Calculated properties

cesium palladium fluoride Cs₃PdF₅ [#127], (111) surface plane by r2SCAN+rVV10 => surface energy γ 0.37 J m-2
BaSrLuBiO₆ [#7] by DFT-r2SCAN => theoretical density 7.79 g/cc, decomposition energy ΔEd (compound minus competing phases) 12 meV per atom, cohesive energy 5.41 eV per atom
calcium nickel germanide CaNiGe₂ [#63] by DFT-r2SCAN => ω_max(Γ) without LO-TO splitting 276 cm^-1, lowest optical phonon frequency 82 cm^-1, rms vibrational wavenumber 174.3 cm^-1
Mg4Se3S [R3m] by DFT-r2SCAN => r2SCAN-BTE κl ∥ a at 300 K 18.98 W/(m·K), b-axis lattice thermal conductivity at 300 K from the Boltzmann transport equation with r2SCAN 18.98 W/(m·K), lattice thermal conductivity κL in the c direction at 300 K from the phonon BTE with the r2SCAN functional 12.90 W/(m·K), r2SCAN BTE mean free path Λ50 at 50% thermal conductivity accumulation at 300 K 76.6 nm, κL (avg., isotopically pure, 300 K, r2SCAN-BTE) 18.22 W/(m·K), relative weight of four-phonon processes in the scattering of heat-conducting phonons at 300 K (r2SCAN Boltzmann transport) 13.7 %